Relaxed structures from a DFT study of a Ge vacancy near the interface of pseudomorphic Si on Si0.75Ge0.25(001)

They can include metastable forms and reference structures, such as a clean host or a free molecule. Learned potentials proposed many of the starting structures, and made any amorphous part.

A periodic cell (Ge29Si210, charge -4), relaxed in r2SCAN:
239
Lattice="12.287 0 0 0 12.287 0 0 0 32.6992" pbc="T T T"
Si 7.979 0.603 0.699
Si 11.658 1.868 0.707
Si 3.054 3.058 0.726
Si 6.73 4.326 0.7
Ge 10.429 5.525 0.727
Si 1.835 6.745 0.726
Si 5.509 8 0.722
Ge 9.194 9.22 0.726
Ge 0.623 10.402 0.707
Si 4.296 11.673 0.732
Ge 12.274 0.018 2.104
Si 3.668 1.222 2.094
Ge 7.357 2.462 2.09
Si 11.05 3.661 2.114
Si 2.406 4.888 2.071
Si 6.143 6.161 2.062
Si 9.819 7.374 2.13
Si 1.221 8.551 2.124
Si 4.878 9.826 2.102
Si 8.531 11.077 2.099
Ge 4.266 5.543 3.44
Si 7.962 6.768 3.441
Si 1.853 0.612 3.479
Si 5.496 1.811 3.464
Si 9.226 3.054 3.479
Si 0.582 4.308 3.467
Si 11.662 7.96 3.485
Si 3.04 9.22 3.48
Si 6.711 10.446 3.467
Ge 10.375 11.664 3.515
Si 3.617 7.378 4.84
Si 7.338 8.589 4.789
Si 11.039 9.779 4.843
Si 2.446 11.071 4.838
Si 6.111 12.286 4.84
Si 9.776 1.25 4.894
Ge 1.181 2.449 4.879
Ge 4.885 3.653 4.877
Ge 8.579 4.914 4.853
Si 12.251 6.12 4.861
Si 7.928 0.641 6.219
Si 1.803 6.736 6.21
Ge 5.505 7.948 6.194
Ge 9.185 9.136 6.219
Ge 0.575 10.463 6.24
Si 4.264 11.721 6.198
Si 11.594 1.841 6.281
Si 3.026 3.071 6.279
Si 6.739 4.28 6.261
Si 10.437 5.498 6.261
Si 3.653 1.234 7.615
Si 7.329 2.449 7.619
Si 2.41 4.917 7.605
Si 6.105 6.098 7.611
Si 9.753 7.271 7.645
Si 1.181 8.561 7.569
Ge 4.895 9.865 7.578
Ge 8.588 11.069 7.599
Si 12.213 0.031 7.664
Si 10.994 3.669 7.657
Si 1.799 0.637 8.969
Si 5.49 1.861 8.977
Si 9.142 3.034 9.032
Si 0.576 4.294 8.976
Si 4.266 5.488 8.95
Si 7.921 6.634 9.018
Ge 11.623 7.967 8.984
Ge 2.999 9.222 8.968
Si 6.746 10.44 8.963
Si 10.384 11.708 9.06
Ge 6.174 0.003 10.344
Si 1.199 2.47 10.338
Ge 7.359 8.571 10.328
Si 2.379 11.087 10.33
Si 4.871 3.694 10.351
Si 12.255 6.104 10.364
Ge 3.665 7.329 10.365
Si 11.027 9.846 10.369
Si 9.653 1.214 10.462
Si 8.42 4.784 10.451
Ge 11.62 1.807 11.708
Si 3.041 3.058 11.693
Ge 10.347 5.503 11.704
Si 1.794 6.718 11.737
Si 5.529 7.957 11.736
Si 9.21 9.228 11.72
Si 0.598 10.442 11.706
Ge 4.237 11.721 11.693
Si 6.599 4.097 11.924
Si 7.805 0.719 11.961
Si 1.255 8.608 13.044
Si 3.966 1.373 13.07
Si 2.431 4.886 13.075
Si 6.111 6.113 13.064
Si 9.77 7.386 13.068
Ge 4.953 9.839 13.093
Si 8.627 11.075 13.054
Si 0.09 12.28 13.09
Ge 10.87 3.621 13.17
Si 6.45 2.17 13.768
Si 2.031 0.646 14.345
Si 0.577 4.265 14.415
Si 4.292 5.524 14.445
Si 7.96 6.739 14.436
Ge 11.662 8.018 14.411
Si 3.075 9.211 14.442
Si 10.493 11.69 14.412
Si 8.864 2.99 14.469
Si 6.841 10.473 14.467
Si 6.291 0.199 15.569
Si 5.142 3.622 15.568
Ge 9.856 1.259 15.806
Ge 1.324 2.444 15.774
Si 8.619 4.917 15.807
Ge 0.041 6.128 15.811
Si 3.713 7.379 15.784
Si 7.407 8.602 15.784
Si 11.085 9.884 15.801
Si 2.531 11.1 15.751
Si 3.276 3.088 17.026
Si 4.441 11.768 16.996
Si 6.768 4.34 17.131
Si 5.565 8.006 17.134
Si 9.25 9.225 17.144
Si 0.678 10.483 17.118
Si 7.997 0.591 17.152
Si 11.741 1.852 17.163
Si 10.451 5.526 17.163
Si 1.915 6.773 17.168
Si 3.768 1.249 18.43
Si 2.562 4.893 18.442
Si 4.976 9.903 18.419
Si 0.051 0.009 18.503
Si 7.41 2.475 18.469
Si 11.107 3.69 18.503
Si 6.176 6.165 18.5
Si 9.871 7.386 18.501
Si 1.28 8.633 18.483
Si 8.631 11.059 18.508
Si 1.92 0.636 19.811
Si 5.579 1.857 19.832
Si 9.251 3.074 19.84
Si 0.694 4.307 19.812
Si 11.723 8.006 19.839
Si 3.138 9.265 19.806
Si 6.79 10.45 19.846
Si 10.486 11.677 19.847
Si 4.345 5.546 19.85
Si 8.023 6.775 19.85
Si 6.181 0.013 21.194
Si 9.866 1.234 21.198
Si 1.282 2.465 21.18
Si 4.956 3.694 21.195
Si 8.641 4.921 21.193
Si 0.059 6.15 21.175
Si 3.727 7.405 21.178
Si 7.401 8.611 21.206
Si 11.099 9.839 21.203
Si 2.508 11.082 21.184
Si 11.718 1.853 22.538
Si 3.111 3.084 22.549
Si 10.492 5.538 22.535
Si 1.886 6.783 22.54
Si 0.66 10.462 22.544
Si 8.022 0.62 22.553
Si 6.797 4.307 22.552
Si 5.56 7.995 22.556
Si 9.25 9.226 22.554
Si 4.341 11.687 22.553
Si 0.032 0.011 23.903
Si 3.715 1.239 23.908
Si 7.403 2.461 23.908
Si 11.094 3.693 23.898
Si 2.49 4.93 23.897
Si 6.171 6.147 23.907
Si 9.862 7.375 23.901
Si 1.259 8.615 23.904
Si 4.943 9.838 23.908
Si 8.63 11.065 23.913
Si 1.87 0.626 25.264
Si 5.556 1.85 25.265
Si 9.247 3.078 25.259
Si 0.644 4.315 25.257
Si 4.327 5.535 25.263
Si 8.016 6.762 25.26
Si 11.699 7.997 25.259
Si 3.098 9.225 25.264
Si 6.784 10.449 25.266
Si 10.474 11.684 25.263
Si 6.159 0.002 26.621
Si 9.85 1.235 26.62
Si 1.248 2.468 26.618
Si 4.931 3.689 26.619
Si 8.618 4.914 26.617
Si 0.017 6.15 26.617
Si 3.703 7.377 26.617
Si 7.392 8.601 26.619
Si 11.076 9.835 26.618
Si 2.474 11.066 26.62
Si 8 0.62 27.975
Si 11.69 1.854 27.977
Si 3.088 3.079 27.978
Si 6.771 4.302 27.976
Si 10.457 5.531 27.973
Si 1.858 6.765 27.975
Si 5.545 7.987 27.973
Si 9.23 9.222 27.976
Si 0.63 10.451 27.975
Si 4.313 11.679 27.98
Si 0.01 0.005 29.331
Si 3.691 1.233 29.338
Si 7.371 2.455 29.336
Si 11.063 3.69 29.34
Si 2.463 4.92 29.333
Si 6.141 6.139 29.332
Si 9.829 7.37 29.328
Si 1.236 8.606 29.333
Si 4.92 9.826 29.328
Si 8.605 11.062 29.335
Si 1.847 0.616 30.695
Si 5.527 1.846 30.702
Si 9.211 3.071 30.692
Si 0.622 4.305 30.693
Si 4.298 5.532 30.699
Si 7.978 6.762 30.684
Si 11.673 7.983 30.678
Si 3.081 9.212 30.692
Si 6.755 10.448 30.688
Si 10.45 11.684 30.686
Si 8.565 4.911 32.033
Si 0.012 6.152 32.041
Si 7.334 8.593 32.037
Si 11.047 9.824 32.014
Si 2.487 11.06 32.039
Si 9.825 1.228 32.053
Si 1.221 2.457 32.052
Si 4.893 3.684 32.061
Si 3.675 7.37 32.065
Si 6.134 12.282 32.056

A periodic cell (Ge29Si210, charge -4), relaxed in r2SCAN:
239
Lattice="12.287 0 0 0 12.287 0 0 0 32.6992" pbc="T T T"
Si 7.994 0.588 0.701
Si 11.674 1.858 0.705
Si 3.071 3.048 0.722
Si 6.745 4.313 0.7
Ge 10.444 5.513 0.728
Si 1.851 6.734 0.723
Si 5.529 7.985 0.722
Ge 9.212 9.206 0.728
Ge 0.64 10.391 0.705
Si 4.314 11.658 0.73
Ge 0.016 0.008 2.101
Si 3.698 1.211 2.088
Ge 7.383 2.45 2.091
Si 11.076 3.65 2.115
Si 2.435 4.88 2.069
Si 6.173 6.147 2.066
Si 9.847 7.361 2.135
Si 1.249 8.541 2.122
Si 4.909 9.811 2.1
Si 8.556 11.061 2.102
Ge 4.299 5.523 3.441
Si 7.996 6.745 3.448
Si 1.891 0.592 3.47
Si 5.527 1.789 3.464
Si 9.257 3.033 3.482
Si 0.617 4.292 3.462
Si 11.698 7.942 3.487
Si 3.079 9.194 3.476
Si 6.743 10.419 3.473
Ge 10.408 11.646 3.512
Si 3.659 7.356 4.846
Si 7.374 8.561 4.8
Si 11.08 9.765 4.841
Si 2.5 11.049 4.822
Si 6.152 12.263 4.838
Si 9.818 1.23 4.895
Ge 1.231 2.432 4.868
Ge 4.925 3.632 4.876
Ge 8.627 4.891 4.864
Si 0.017 6.104 4.86
Si 7.971 0.61 6.22
Si 1.858 6.702 6.225
Ge 5.544 7.914 6.215
Ge 9.228 9.115 6.218
Ge 0.641 10.431 6.218
Si 4.312 11.689 6.197
Si 11.652 1.814 6.265
Si 3.073 3.04 6.28
Si 6.78 4.253 6.263
Si 10.503 5.476 6.262
Si 0.014 -0.001 7.627
Si 3.708 1.202 7.611
Si 7.382 2.423 7.614
Si 11.093 3.646 7.649
Si 2.475 4.876 7.625
Si 6.146 6.055 7.633
Si 9.816 7.254 7.636
Si 1.236 8.537 7.565
Ge 4.939 9.84 7.593
Ge 8.624 11.038 7.61
Si 1.865 0.601 8.97
Si 5.546 1.823 8.976
Si 9.226 3.024 8.977
Si 0.669 4.242 9.019
Si 4.322 5.422 9
Si 7.98 6.629 8.998
Ge 11.685 7.941 8.981
Ge 3.044 9.185 8.982
Si 6.78 10.412 8.996
Si 10.488 11.649 8.996
Si 9.837 1.192 10.326
Si 2.413 11.053 10.336
Si 1.345 2.413 10.397
Si 4.939 3.605 10.412
Si 8.544 4.79 10.395
Si 0.048 6.085 10.362
Ge 3.706 7.284 10.376
Ge 7.385 8.526 10.354
Si 11.067 9.812 10.368
Ge 6.188 12.271 10.374
Ge 11.713 1.787 11.692
Ge 10.426 5.525 11.691
Si 9.234 9.215 11.724
Si 0.622 10.405 11.717
Ge 4.251 11.646 11.738
Si 8.056 0.622 11.756
Si 6.757 4.116 11.849
Si 1.855 6.673 11.767
Si 5.556 7.87 11.765
Si 3.183 2.932 11.853
Ge 11.074 3.67 13.116
Si 2.526 4.835 13.112
Si 6.16 6.033 13.118
Si 9.789 7.382 13.072
Si 1.272 8.567 13.062
Ge 4.96 9.756 13.107
Si 8.592 11.04 13.07
Si 0.009 12.223 13.096
Si 3.873 1.106 13.333
Si 7.298 2.236 13.307
Si 1.861 0.536 14.413
Si 9.173 3.104 14.439
Si 0.674 4.269 14.446
Si 7.952 6.827 14.449
Ge 11.661 8.018 14.425
Si 6.691 10.747 14.448
Si 10.425 11.68 14.423
Si 4.367 5.352 14.509
Si 3.075 9.153 14.47
Si 5.832 0.905 15.141
Si 7.318 8.767 15.727
Ge 9.806 1.265 15.825
Ge 1.276 2.413 15.822
Si 5.025 3.403 15.819
Si 8.568 4.96 15.799
Ge 0.022 6.12 15.823
Si 3.72 7.287 15.792
Si 11.028 9.879 15.811
Si 2.452 11.028 15.811
Si 7.75 0.749 16.947
Si 4.36 11.891 16.919
Si 5.527 8.066 17.112
Si 9.158 9.281 17.122
Si 11.674 1.865 17.191
Si 3.13 3.109 17.19
Si 6.727 4.346 17.159
Si 10.403 5.545 17.165
Si 1.881 6.78 17.184
Si 0.594 10.467 17.151
Si 4.909 9.992 18.354
Si 8.487 11.188 18.37
Si 12.272 0.019 18.518
Si 3.665 1.237 18.494
Si 7.374 2.505 18.488
Si 11.043 3.714 18.523
Si 2.459 4.937 18.523
Si 6.137 6.217 18.477
Si 9.802 7.428 18.479
Si 1.225 8.636 18.499
Si 5.519 1.88 19.831
Si 4.307 5.583 19.848
Si 7.973 6.805 19.845
Si 11.654 8.025 19.836
Si 3.096 9.31 19.781
Si 6.726 10.505 19.79
Si 10.363 11.723 19.785
Si 1.831 0.644 19.861
Si 9.197 3.1 19.865
Si 0.604 4.338 19.862
Si 6.131 0.038 21.186
Si 9.813 1.254 21.201
Si 1.214 2.488 21.209
Si 4.911 3.722 21.192
Si 8.589 4.956 21.201
Si 12.268 6.186 21.202
Si 3.686 7.449 21.162
Si 7.35 8.663 21.17
Si 11.012 9.881 21.162
Si 2.447 11.092 21.2
Si 3.066 3.11 22.549
Si 1.841 6.814 22.529
Si 5.521 8.032 22.538
Si 9.193 9.253 22.54
Si 0.584 10.478 22.528
Si 4.293 11.707 22.549
Si 7.971 0.638 22.552
Si 11.658 1.867 22.557
Si 6.749 4.332 22.554
Si 10.431 5.564 22.558
Si 12.277 0.024 23.907
Si 3.678 1.261 23.904
Si 7.363 2.483 23.907
Si 11.045 3.713 23.908
Si 2.45 4.96 23.891
Si 6.132 6.181 23.898
Si 9.812 7.408 23.903
Si 1.206 8.638 23.895
Si 4.905 9.863 23.905
Si 8.59 11.086 23.91
Si 1.837 0.638 25.26
Si 5.522 1.865 25.263
Si 9.206 3.091 25.266
Si 0.61 4.33 25.254
Si 4.292 5.558 25.255
Si 7.975 6.781 25.261
Si 11.66 8.011 25.26
Si 3.057 9.244 25.253
Si 6.75 10.464 25.266
Si 10.437 11.693 25.266
Si 6.136 0.018 26.621
Si 9.824 1.247 26.623
Si 1.224 2.483 26.613
Si 4.907 3.708 26.613
Si 8.589 4.932 26.617
Si 12.276 6.164 26.616
Si 3.673 7.396 26.611
Si 7.365 8.618 26.621
Si 11.052 9.849 26.621
Si 2.451 11.081 26.617
Si 7.981 0.624 27.977
Si 11.672 1.86 27.975
Si 3.07 3.086 27.972
Si 6.749 4.309 27.975
Si 10.436 5.536 27.972
Si 1.837 6.772 27.971
Si 5.521 7.995 27.97
Si 9.211 9.227 27.978
Si 0.613 10.457 27.974
Si 4.295 11.685 27.978
Si 0.003 0.012 29.331
Si 3.684 1.241 29.335
Si 7.363 2.462 29.335
Si 11.054 3.695 29.339
Si 2.455 4.927 29.329
Si 6.13 6.148 29.33
Si 9.821 7.375 29.329
Si 1.229 8.612 29.332
Si 4.913 9.834 29.328
Si 8.598 11.068 29.337
Si 1.847 0.615 30.694
Si 5.526 1.843 30.701
Si 9.209 3.067 30.692
Si 0.62 4.303 30.691
Si 4.295 5.53 30.697
Si 7.975 6.757 30.683
Si 11.671 7.98 30.678
Si 3.081 9.209 30.691
Si 6.755 10.444 30.689
Si 10.449 11.68 30.686
Si 1.231 2.456 32.05
Si 8.574 4.908 32.032
Si 0.022 6.149 32.041
Si 7.346 8.589 32.038
Si 11.058 9.821 32.014
Si 2.498 11.058 32.037
Si 9.834 1.225 32.054
Si 4.903 3.682 32.058
Si 3.686 7.367 32.064
Si 6.145 12.279 32.055

A periodic cell (Ge29Si210, charge -4), relaxed in r2SCAN:
239
Lattice="12.287 0 0 0 12.287 0 0 0 32.6992" pbc="T T T"
Si 8.001 0.609 0.699
Si 11.682 1.879 0.707
Si 3.076 3.063 0.721
Si 6.752 4.329 0.705
Ge 10.45 5.531 0.73
Si 1.856 6.748 0.721
Si 5.531 8 0.72
Ge 9.215 9.224 0.728
Ge 0.643 10.408 0.702
Si 4.318 11.675 0.726
Ge 0.031 0.034 2.095
Si 3.711 1.232 2.087
Ge 7.402 2.472 2.095
Si 11.094 3.678 2.119
Si 2.447 4.9 2.069
Si 6.181 6.17 2.066
Si 9.859 7.387 2.133
Si 1.26 8.563 2.116
Si 4.919 9.834 2.095
Si 8.571 11.09 2.098
Ge 4.308 5.553 3.443
Si 8.007 6.779 3.445
Si 1.903 0.624 3.469
Si 5.541 1.821 3.463
Si 9.278 3.066 3.488
Si 0.634 4.33 3.471
Si 11.71 7.979 3.484
Si 3.086 9.229 3.47
Si 6.754 10.458 3.463
Ge 10.426 11.686 3.506
Si 6.17 0.013 4.838
Si 3.668 7.396 4.839
Si 7.391 8.609 4.786
Si 11.111 9.814 4.832
Si 2.517 11.088 4.823
Si 9.847 1.266 4.904
Ge 1.252 2.467 4.868
Ge 4.946 3.666 4.877
Ge 8.651 4.933 4.863
Si 0.038 6.155 4.867
Si 7.992 0.656 6.216
Si 1.871 6.776 6.239
Ge 5.555 7.972 6.19
Ge 9.254 9.177 6.189
Ge 0.663 10.486 6.23
Si 4.327 11.738 6.197
Si 11.685 1.852 6.281
Si 3.09 3.086 6.279
Si 6.806 4.298 6.258
Si 10.527 5.521 6.265
Si 3.729 1.252 7.617
Si 7.406 2.468 7.613
Si 2.48 4.935 7.605
Si 6.167 6.123 7.597
Si 9.849 7.334 7.603
Si 1.275 8.622 7.606
Ge 4.954 9.888 7.585
Ge 8.655 11.087 7.598
Si 0.061 0.049 7.662
Si 11.127 3.69 7.655
Si 4.329 5.509 8.943
Si 8.009 6.721 8.94
Si 1.916 0.665 9.024
Si 5.565 1.884 8.972
Si 9.259 3.063 8.976
Si 0.703 4.285 9.034
Ge 11.699 8.013 8.984
Ge 3.085 9.31 9.044
Si 6.803 10.462 8.965
Si 10.512 11.7 9
Ge 6.195 0.012 10.343
Si 4.914 3.708 10.342
Si 8.585 4.894 10.31
Si 0.051 6.14 10.342
Ge 7.407 8.591 10.332
Si 9.884 1.234 10.35
Ge 3.713 7.346 10.356
Si 11.109 9.884 10.39
Si 1.433 2.49 10.451
Si 2.541 11.195 10.472
Si 8.045 0.662 11.717
Ge 11.779 1.819 11.709
Si 6.768 4.271 11.678
Ge 10.433 5.558 11.673
Si 1.837 6.753 11.733
Si 5.565 7.938 11.734
Si 9.251 9.266 11.722
Si 0.68 10.497 11.742
Si 3.298 3.003 11.921
Ge 4.383 11.935 11.963
Si 7.082 2.366 13.043
Si 2.451 4.904 13.044
Ge 10.978 3.659 13.106
Si 6.127 6.088 13.066
Si 9.782 7.403 13.059
Si 1.267 8.623 13.052
Ge 4.949 9.813 13.072
Si 8.637 11.099 13.078
Si 0.193 0.029 13.159
Si 4.658 1.597 13.838
Si 2.157 0.681 14.442
Si 8.995 3.033 14.368
Si 0.615 4.267 14.415
Si 4.257 5.513 14.434
Si 7.952 6.749 14.417
Ge 11.659 8.02 14.41
Si 10.521 11.693 14.408
Si 3.068 9.211 14.459
Si 6.789 10.464 14.462
Si 5.918 0.07 15.581
Si 4.765 3.51 15.582
Ge 9.726 1.222 15.767
Ge 1.192 2.404 15.809
Si 8.517 4.879 15.755
Ge 12.268 6.104 15.803
Si 3.664 7.358 15.787
Si 7.355 8.593 15.778
Si 11.023 9.862 15.806
Si 2.423 11.054 15.799
Si 7.785 0.586 17.036
Si 6.617 4.206 17.006
Si 10.359 5.485 17.136
Si 5.504 7.974 17.132
Si 9.178 9.204 17.138
Si 0.583 10.439 17.146
Si 4.277 11.632 17.125
Si 11.588 1.835 17.163
Si 3.052 3.083 17.151
Si 1.844 6.75 17.172
Si 7.294 2.432 18.433
Si 6.081 6.072 18.421
Si 8.501 11.064 18.439
Si 3.649 1.205 18.47
Si 10.997 3.671 18.509
Si 2.428 4.9 18.517
Si 9.783 7.348 18.481
Si 1.192 8.592 18.501
Si 4.88 9.809 18.496
Si 12.229 12.277 18.495
Si 1.803 0.608 19.833
Si 5.482 1.824 19.832
Si 9.136 3.046 19.82
Si 0.568 4.29 19.849
Si 4.271 5.517 19.849
Si 7.924 6.713 19.805
Si 11.629 7.962 19.84
Si 6.715 10.421 19.846
Si 10.364 11.659 19.812
Si 3.037 9.204 19.852
Si 9.774 1.213 21.182
Si 1.189 2.444 21.196
Si 4.88 3.668 21.196
Si 8.55 4.892 21.184
Si 12.246 6.129 21.204
Si 3.654 7.36 21.203
Si 7.328 8.565 21.179
Si 11.001 9.817 21.176
Si 2.417 11.053 21.195
Si 6.105 12.273 21.193
Si 11.626 1.829 22.538
Si 10.399 5.51 22.545
Si 9.172 9.188 22.539
Si 0.567 10.433 22.537
Si 7.946 0.597 22.551
Si 3.035 3.062 22.55
Si 6.72 4.285 22.555
Si 1.808 6.745 22.553
Si 5.496 7.975 22.555
Si 4.263 11.665 22.551
Si 3.655 1.221 23.907
Si 7.344 2.443 23.908
Si 11.025 3.671 23.903
Si 2.427 4.905 23.908
Si 6.114 6.132 23.91
Si 9.797 7.355 23.903
Si 1.195 8.595 23.901
Si 4.886 9.823 23.905
Si 8.567 11.038 23.9
Si 12.25 12.277 23.898
Si 1.811 0.607 25.258
Si 5.502 1.834 25.264
Si 9.188 3.059 25.264
Si 0.585 4.29 25.261
Si 4.273 5.52 25.264
Si 7.96 6.747 25.266
Si 11.644 7.975 25.259
Si 3.043 9.21 25.258
Si 6.73 10.434 25.264
Si 10.414 11.659 25.259
Si 9.811 1.218 26.619
Si 1.209 2.452 26.618
Si 4.896 3.679 26.619
Si 8.581 4.903 26.62
Si 12.267 6.136 26.617
Si 3.666 7.369 26.616
Si 7.355 8.593 26.62
Si 11.039 9.822 26.616
Si 2.438 11.055 26.615
Si 6.124 12.28 26.621
Si 7.969 0.608 27.976
Si 11.657 1.839 27.976
Si 3.057 3.068 27.975
Si 6.74 4.292 27.978
Si 10.427 5.52 27.974
Si 1.828 6.755 27.973
Si 5.513 7.979 27.972
Si 9.2 9.212 27.977
Si 0.6 10.44 27.971
Si 4.282 11.669 27.977
Si 12.285 -0.001 29.33
Si 3.68 1.23 29.336
Si 7.361 2.452 29.337
Si 11.051 3.684 29.339
Si 2.453 4.916 29.33
Si 6.13 6.138 29.332
Si 9.818 7.366 29.328
Si 1.225 8.602 29.331
Si 4.91 9.825 29.326
Si 8.595 11.059 29.336
Si 1.842 0.614 30.692
Si 5.523 1.843 30.701
Si 9.206 3.069 30.693
Si 0.617 4.303 30.69
Si 4.294 5.529 30.698
Si 7.974 6.758 30.684
Si 11.668 7.98 30.677
Si 3.077 9.209 30.688
Si 6.751 10.445 30.688
Si 10.446 11.681 30.686
Si 1.237 2.462 32.048
Si 8.579 4.915 32.036
Si 0.026 6.155 32.04
Si 7.349 8.596 32.038
Si 11.06 9.828 32.014
Si 2.502 11.064 32.035
Si 6.15 -0.001 32.055
Si 9.841 1.235 32.055
Si 4.91 3.688 32.06
Si 3.69 7.373 32.061

A periodic cell (Ge29Si210, charge -3, net moment 1 μB), relaxed in r2SCAN:
239
Lattice="12.287 0 0 0 12.287 0 0 0 32.6992" pbc="T T T"
Si 7.979 0.602 0.7
Si 11.659 1.866 0.708
Si 3.054 3.057 0.725
Si 6.732 4.325 0.701
Ge 10.431 5.524 0.727
Si 1.836 6.744 0.725
Si 5.51 7.999 0.721
Ge 9.196 9.219 0.727
Ge 0.624 10.401 0.707
Si 4.297 11.671 0.731
Ge 12.276 0.017 2.104
Si 3.67 1.221 2.094
Ge 7.358 2.461 2.09
Si 11.052 3.661 2.113
Si 2.408 4.888 2.072
Si 6.145 6.161 2.062
Si 9.822 7.373 2.128
Si 1.223 8.551 2.122
Si 4.881 9.825 2.102
Si 8.533 11.076 2.098
Ge 4.268 5.541 3.44
Si 7.965 6.767 3.441
Si 1.854 0.61 3.479
Si 5.497 1.809 3.465
Si 9.227 3.053 3.479
Si 0.584 4.306 3.467
Si 11.664 7.958 3.484
Si 3.042 9.219 3.479
Si 6.713 10.445 3.468
Ge 10.377 11.662 3.514
Si 3.62 7.377 4.838
Si 7.34 8.588 4.79
Si 11.041 9.778 4.843
Si 2.448 11.07 4.838
Si 6.114 12.284 4.84
Si 9.778 1.249 4.894
Ge 1.184 2.449 4.88
Ge 4.887 3.652 4.877
Ge 8.582 4.913 4.853
Si 12.254 6.12 4.861
Si 7.929 0.64 6.219
Si 1.806 6.735 6.21
Ge 5.507 7.947 6.194
Ge 9.187 9.135 6.219
Ge 0.575 10.462 6.24
Si 4.266 11.719 6.198
Si 11.596 1.839 6.28
Si 3.028 3.07 6.279
Si 6.741 4.279 6.26
Si 10.439 5.497 6.26
Si 3.655 1.233 7.615
Si 7.331 2.449 7.619
Si 2.412 4.916 7.605
Si 6.107 6.098 7.61
Si 9.756 7.271 7.644
Si 1.183 8.56 7.568
Ge 4.897 9.864 7.578
Ge 8.59 11.067 7.598
Si 12.215 0.03 7.664
Si 10.996 3.668 7.657
Si 1.801 0.636 8.97
Si 5.492 1.86 8.977
Si 9.143 3.033 9.032
Si 0.577 4.294 8.977
Si 4.269 5.488 8.95
Si 7.922 6.633 9.016
Ge 11.626 7.966 8.983
Ge 3.001 9.22 8.968
Si 6.748 10.439 8.962
Si 10.385 11.707 9.061
Ge 6.174 0.001 10.343
Si 1.201 2.469 10.339
Ge 7.361 8.57 10.328
Si 2.381 11.086 10.329
Si 4.872 3.693 10.351
Si 12.256 6.104 10.364
Ge 3.666 7.329 10.365
Si 11.029 9.846 10.369
Si 9.654 1.214 10.463
Si 8.422 4.783 10.451
Ge 11.62 1.806 11.708
Si 3.042 3.058 11.693
Ge 10.347 5.503 11.704
Si 1.795 6.718 11.737
Si 5.53 7.956 11.735
Si 9.211 9.227 11.72
Si 0.599 10.442 11.706
Ge 4.239 11.719 11.692
Si 6.6 4.097 11.924
Si 7.804 0.718 11.961
Si 1.255 8.608 13.044
Si 3.969 1.373 13.069
Si 2.43 4.886 13.076
Si 6.111 6.113 13.064
Si 9.77 7.385 13.068
Ge 4.953 9.838 13.093
Si 8.628 11.075 13.054
Si 0.091 12.28 13.09
Ge 10.869 3.621 13.168
Si 6.449 2.169 13.767
Si 2.031 0.648 14.347
Si 0.576 4.265 14.416
Si 4.291 5.525 14.446
Si 7.959 6.74 14.436
Ge 11.662 8.018 14.411
Si 3.076 9.212 14.442
Si 10.493 11.69 14.411
Si 8.862 2.99 14.469
Si 6.84 10.474 14.467
Si 6.289 0.2 15.569
Si 5.142 3.623 15.567
Ge 9.854 1.259 15.806
Ge 1.323 2.445 15.775
Si 8.617 4.918 15.807
Ge 0.04 6.128 15.811
Si 3.711 7.38 15.785
Si 7.406 8.603 15.784
Si 11.085 9.884 15.801
Si 2.531 11.101 15.751
Si 3.276 3.088 17.025
Si 4.44 11.77 16.997
Si 6.767 4.34 17.132
Si 5.563 8.007 17.134
Si 9.249 9.226 17.144
Si 0.676 10.484 17.117
Si 7.995 0.592 17.152
Si 11.739 1.853 17.163
Si 10.45 5.526 17.163
Si 1.913 6.774 17.168
Si 3.767 1.25 18.431
Si 2.561 4.894 18.442
Si 4.975 9.904 18.421
Si 0.05 0.01 18.502
Si 7.408 2.476 18.47
Si 11.105 3.692 18.503
Si 6.174 6.167 18.5
Si 9.869 7.387 18.501
Si 1.278 8.634 18.483
Si 8.629 11.06 18.508
Si 1.917 0.637 19.811
Si 5.577 1.858 19.832
Si 9.249 3.075 19.84
Si 0.692 4.307 19.811
Si 8.02 6.777 19.85
Si 11.721 8.008 19.84
Si 3.136 9.266 19.806
Si 6.788 10.451 19.847
Si 10.484 11.678 19.846
Si 4.343 5.547 19.851
Si 6.179 0.014 21.195
Si 9.864 1.235 21.198
Si 1.28 2.467 21.18
Si 4.954 3.695 21.196
Si 8.638 4.923 21.193
Si 0.058 6.151 21.175
Si 3.724 7.407 21.178
Si 7.399 8.612 21.206
Si 11.096 9.84 21.203
Si 2.506 11.084 21.184
Si 11.715 1.854 22.538
Si 3.109 3.085 22.549
Si 10.491 5.538 22.535
Si 1.884 6.784 22.54
Si 0.657 10.463 22.544
Si 8.021 0.62 22.554
Si 6.795 4.308 22.552
Si 5.558 7.996 22.556
Si 9.247 9.227 22.555
Si 4.338 11.688 22.553
Si 0.031 0.013 23.903
Si 3.713 1.24 23.908
Si 7.401 2.462 23.908
Si 11.092 3.694 23.898
Si 2.488 4.931 23.898
Si 6.169 6.148 23.907
Si 9.861 7.375 23.9
Si 1.257 8.616 23.904
Si 4.941 9.839 23.909
Si 8.629 11.066 23.913
Si 1.868 0.627 25.264
Si 5.554 1.85 25.264
Si 9.245 3.078 25.259
Si 0.642 4.315 25.257
Si 4.325 5.535 25.263
Si 8.015 6.762 25.259
Si 11.698 7.997 25.26
Si 3.096 9.226 25.264
Si 6.782 10.45 25.267
Si 10.472 11.684 25.264
Si 6.158 0.003 26.622
Si 9.849 1.236 26.622
Si 1.247 2.469 26.618
Si 4.931 3.689 26.619
Si 8.617 4.915 26.617
Si 0.016 6.151 26.618
Si 3.702 7.378 26.617
Si 7.392 8.601 26.618
Si 11.075 9.836 26.619
Si 2.473 11.067 26.62
Si 7.999 0.619 27.976
Si 11.689 1.854 27.978
Si 3.087 3.078 27.978
Si 6.769 4.301 27.976
Si 10.456 5.531 27.974
Si 1.857 6.765 27.975
Si 5.544 7.987 27.972
Si 9.229 9.222 27.976
Si 0.63 10.45 27.975
Si 4.312 11.679 27.98
Si 0.01 0.005 29.331
Si 3.69 1.233 29.338
Si 7.372 2.455 29.336
Si 11.063 3.69 29.34
Si 2.463 4.92 29.333
Si 6.141 6.14 29.332
Si 9.829 7.371 29.329
Si 1.237 8.606 29.333
Si 4.921 9.826 29.327
Si 8.605 11.063 29.335
Si 1.847 0.615 30.695
Si 5.527 1.845 30.702
Si 9.211 3.07 30.692
Si 0.623 4.305 30.693
Si 4.298 5.532 30.699
Si 7.978 6.761 30.684
Si 11.673 7.983 30.678
Si 3.082 9.211 30.691
Si 6.755 10.447 30.688
Si 10.45 11.682 30.685
Si 8.567 4.91 32.033
Si 0.013 6.152 32.041
Si 7.335 8.593 32.038
Si 11.049 9.824 32.016
Si 2.488 11.059 32.039
Si 9.825 1.228 32.054
Si 1.222 2.456 32.052
Si 4.894 3.684 32.061
Si 3.676 7.37 32.065
Si 6.135 12.282 32.056
